First-principles data

Task: estimate the r²SCAN+rVV10 result for the band of the bend of OH bonded to Si (the lower in wavenumber of 2 such; 3 modes per cell) at the reacting site after the step In-O-H* + HfCl4 → In-O-HfCl3* + HCl (earlier: InMe3 binds at O-H and loses Me as CH4, then H2O replaces the grafted group's Me with OH, releasing CH4 (twice)) on Q³ α-cristobalite SiO$_{2}$(101) surface (4.9 SiOH nm⁻²) (simulation cell of 1.6 nm²) (remark: the product may have lower forms).
Answer: contribution of the assigned motion to the band 58 %